First-principles data

trigonal Sm2O2S(01-11) covered by tetragonal BiOCl(001); r²SCAN+rVV10; work of separation per unit area: 0.449 J m-2; minimum interfacial distance: 3.00 Å; interface dipole: -0.119 eV
rock-salt KF(100) covered by cubic ZrN(100); r²SCAN+rVV10 (remark: this method failed a lab check: work of separation); work of separation per unit area: 0.407 J m-2
F-43m CdTe(110) on Pnma GeSe(100); r²SCAN+rVV10; work of separation per unit area: 0.242 J m-2; minimum interfacial distance: 3.27 Å; interface dipole: -0.238 eV
trigonal HfTe2(0001) covered by cubic TiC(100); r²SCAN+rVV10; work of separation per unit area: 0.426 J m-2; minimum interfacial distance: 3.18 Å; work function difference (film minus the substrate): -0.296 eV
rhombohedral CuInO2(01-12) covered by cubic Xe(110); r²SCAN+rVV10; work of separation per unit area: 0.226 J m-2; minimum interfacial distance: 3.46 Å; interface dipole: -0.562 eV
rhombohedral MoS2(0001) covered by cubic SrF2(111); r²SCAN+rVV10; work of separation per unit area: 0.270 J m-2; minimum interfacial distance: 2.88 Å; interface dipole: -0.0457 eV
monoclinic Ba2ZnO3(001) covered by cubic NaCl(100), coincidence cell 2; r²SCAN+rVV10; work of separation per unit area: 0.419 J m-2; minimum interfacial distance: 2.24 Å; interface dipole: 0.593 eV
hexagonal WSe2(0001) covered by rhombohedral AlF3(10-11); r²SCAN+rVV10; work of separation per unit area: 0.167 J m-2; minimum interfacial distance: 3.03 Å; interface dipole: 0.143 eV
tetragonal HfO2(001) covered by bcc W(100); r²SCAN+rVV10 (remark: this method failed a lab check: work of separation); work of separation per unit area: 2.80 J m-2
bilayer AlS; r²SCAN+rVV10 (remark: this method failed a lab check: work of separation); separation energy per unit area: 0.228 J m-2
cubic MgS(100) covered by cubic Fe(100); r²SCAN+rVV10 (remark: this method failed a lab check: work of separation); work of separation per unit area: 0.955 J m-2
perovskite YScO3(100) covered by cubic TiW(110) [bcc (110)]; r²SCAN+rVV10 (remark: this method failed a lab check: work of separation); work of separation per unit area: 2.13 J m-2